Pt4GeTe5 (R-3m), +1.2% biaxial strain in the (11-20) plane; PET-OMat-S (machine-learned potential); average volume per atom 22.8 Å³ per atom
Ba3MnSb2O6 (P-3m1); PBEsol; DOS within ~0.4 eV of E_F 0.195 states/eV per atom; degree of spin polarisation around E_F 19.33 %; largest atomic spin magnetic moment 4.026 μ_B
FePS4 (C2/m); PBEsol+DMFT; largest screened d-shell local moment in the paramagnetic phase 1.017 μ_B; largest instantaneous d-shell magnetic moment 1.733 μ_B; quasiparticle mass enhancement factor m*/m_b 4.221
RuFeP4 (P2/m), (001) in-plane biaxial strain of +2%; rMS-RPBEl; average volume per atom 14.0 Å³ per atom
MgSc2Ru (P4/mmm); PBEsol; C13 51.73 GPa; C33 67.39 GPa; C44 50.04 GPa; ν (Hill average) 0.272; speed of sound (longitudinal, polycrystalline) 5.203 km/s; isotropic aggregate V_S 2.910 km/s
MnAl2Ge (Cmcm), (010) in-plane biaxial strain of -1.5%; PBEsol+DMFT; largest screened d-shell local moment in the paramagnetic phase 0.705 μ_B; largest instantaneous d-shell magnetic moment 1.970 μ_B; quasiparticle mass enhancement factor m*/m_b 2.012
BaBiCuTe3 (Cmcm), at the lattice parameters of BaYCuTe3; r2SCAN; calculated smallest direct gap 1.153 eV
ilmenite-type CdSnO3; r2SCAN (remark: doubtful); harmonic mean of the directional hole effective masses 2.669 m_e
Ge2Sb2Se5 (P-3m1); optB88-vdW; calculated VBM–CBM gap 0.00 eV
ZrNbCu2Sn4 (Cmm2), Cmm2-type ordering; r2SCAN; average volume per atom 19.4 Å³ per atom
Pb3Sn2ZnTe6 (C2/m); MACE-MPA-0 (machine-learned potential); isotropic shear modulus μ (Hill approximation) 16.54 GPa; Young's modulus (Voigt–Reuss–Hill average) 41.34 GPa; ν (Hill average) 0.250; speed of sound (longitudinal, polycrystalline) 2.637 km/s; isotropic aggregate V_S 1.523 km/s; Debye temperature Θ_D from the average sound velocity 157.3 K
PbSiAs2 (I-42d); mBEEF; DOS within ~0.2 eV of E_F 0.030 states/eV per atom
InBi4Se7 (P-3m1); LDA; DOS within ~0.4 eV of E_F 0.244 states/eV per atom
U2NiZnSn2 (P-6m2), (0001) in-plane biaxial strain of +3%; HSE06; magnetization M 1.05 μB/atom
Sn3SbO4F3 (R3); SevenNet-l3i5 (machine-learned potential); average volume per atom 20.3 Å³ per atom
Ba2Zn2GeSn (P-6m2); HSE06; DOS within ~0.2 eV of E_F 0.162 states/eV per atom